Compound	Symmetry	System	Method	Remark	Volume [Å³/atom]
NiIn5	I4/mcm, tetragonal	-0.75% equibiaxial strain in (001)	DFT (PBEsol)	-	21.3
Fe2CoPt2Ni3	Pmmm, orthorhombic	-	DFT (PBEsol)	-	11.9
Mn2Hg5Ga	Pbam	-	HSE06 hybrid DFT	not the ground state	22.1
SrHg2InBi	C2/m, monoclinic	+2% equibiaxial strain in (010)	BEEF-vdW	-	32.6